Calculated properties

* Y5Cu4Ga (P4/mmm): HSE12s density of states within about 0.2 eV of the Fermi energy 0.522 states/eV per atom
* Pb2Sn2SSe3 (110) (P4mm, tetragonal), thickness t = 11.9 Å: sX-LDA E_vac − E_CBM 3.6 eV
* Zr6Sn2O (P4/mnc, tetragonal), Hf_{Zr} (13-fold site), sublattice concentration 1/24: PBEsol energy of substitution 0.3 eV
* MgSc3S (Pm-3m, cubic): PBEsol density of states within about 0.4 eV of the Fermi energy 0.926 states/eV per atom
* Y4Rh2Au, (10-11) film, around 12 Å in thickness, indices relative to the ordered structure's axes: HSE06 electron work function 2.9 eV
* BaMg2PNO8 (P3, trigonal): r2SCAN (remark: doubtful: the cell and its end members may not have kept one structure) ΔE_mix vs. P-3 BaMg2P2O8 and P-3 BaMg2N2O8 16.92 meV per atom
* MnTa2F12, sheet: optB88-vdW VBM depth below vacuum 7.3 eV
* HfTaS2Se2 (Cm, monoclinic), As_{Se} (next to 3 Ta), sublattice concentration 1/12: optPBE-vdW (remark: doubtful: it includes the strain energy of another functional's geometry) energy of substitution 1.1 eV
* Ta2WMn (110) (Fm-3m, cubic), thickness t = 4.4 Å: HSE06 electron work function 4.5 eV
* Fr2PtH4 (I4/mmm, tetragonal): r2SCAN+rVV10 computed widest DOS gap near the Fermi level EF 2.437 eV, computed E_gap (HOMO-LUMO) 2.437 eV
* GaAl3P2As2 (11-20) (P3m1, trigonal), thickness t = 5.9 Å: r2SCAN+rVV10 surface energy γ 1.0 J m⁻²
* Zr2ZnIn (100) (I4/mmm, tetragonal), thickness t = 10.8 Å: r2SCAN mean nearest-neighbor separation 2.977 Å, film thickness measured between the outermost atomic centers 9.017 Å, minimum distance between any two atoms 2.936 Å
* TlNiGaF6 (P312): SOGGA magnetization M 0.2 μB/atom
* Mg2Cd2S3Se (Cm), neutral Mg interstitial, 32-atom cell: LDA computed widest DOS gap near the Fermi level EF 0.704 eV, computed E_gap (HOMO-LUMO) 0.517 eV
* NaSrBi (P-62m): r2SCAN computed bandgap energy 0.8 eV
* Zr5Fe4Rh (P4/mmm, tetragonal): PBEsol+DMFT maximum PM-phase persistent d-shell moment 0.459 μ_B, max. d-shell μ_inst 1.740 μ_B, quasiparticle mass renormalisation 1.502
* ScPtIn2 (001) (Cmcm, orthorhombic), thickness t = 7.6 Å: HSEsol electron work function 4.0 eV
* Sr4O3F2 (110) (C2/m, monoclinic), thickness t = 10.2 Å: LDA (remark: doubtful: it includes the strain energy of another functional's geometry) surface energy γ 1.2 J m⁻²
* Sr2Ir4SnSb3 (P-4m2, tetragonal), V_{Sr} (q = 0), 30-atom simulation cell: r2SCAN+SOC density of states within about 0.4 eV of the Fermi energy 0.527 states/eV per atom
* Pd5Zn2Si (Pbam, orthorhombic): r2SCAN+D3(BJ) computed bandgap energy 0.0 eV
* V2MnSn3Si3 (C2, monoclinic): r2SCAN (remark: doubtful) magnetization M 0.1 μB/atom
* Pb2ClF5 (I4mm, tetragonal): GLLB-SC hole effective mass (harmonic mean over directions) 0.957 m_0
* Ba2IrNiZn6 (10-10) (R-3m, rhombohedral), thickness t = 7.6 Å: r2SCAN computed bandgap energy 0.0 eV
* CdZn4SeS3Te (C2, monoclinic): r2SCAN V/N 23 Å³/atom
* CaPb (101) (P4/mmm, tetragonal), thickness t = 11.2 Å: MGGAC electron work function 3.4 eV
* Sr3V2O8 (R-3m, rhombohedral), Ir_{Sr} (10-fold site), sublattice concentration 1/6: r2SCAN+D3(BJ) energy of substitution 10.8 eV
* Pt5S2Se6Te2 (P1, triclinic), Bi_{Te} (site 1 of 2), sublattice concentration 1/4: MACE-MPA-0 (machine-learned potential) (remark: doubtful: it includes the strain energy of another functional's geometry) energy of substitution 0.4 eV
* Ca6Pd2Ge (10-10) (P-62m, hexagonal), thickness t = 13.4 Å: optB88-vdW density of states within about 0.2 eV of the Fermi energy 0.825 states/eV per atom
* Cs2PtHgBr6 (100) (I4/mmm, tetragonal), thickness t = 11.7 Å: PBEsol surface energy γ 0.2 J m⁻²
* Sc4HfN4 (10-11) (R-3m, rhombohedral), thickness t = 8.2 Å: PBEsol surface energy γ 2.5 J m⁻²
* Ac2O3 (P-3m1, trigonal), N_{O} (6-fold site), sublattice concentration 1/27: HISS computed widest DOS gap near the Fermi level EF 3.261 eV, computed E_gap (HOMO-LUMO) 3.261 eV, net spin magnetic moment per cell 1 μ_B, maximum local spin moment 0.879 μ_B
* Y2Ni4ZnAs3 (C222, orthorhombic), Co_{Ni} (site 2 of 3), sublattice concentration 1/12: r2SCAN density of states within about 0.4 eV of the Fermi energy 0.500 states/eV per atom, spin polarization P close to the Fermi level -10.54 %, maximum local spin moment 1.430 μ_B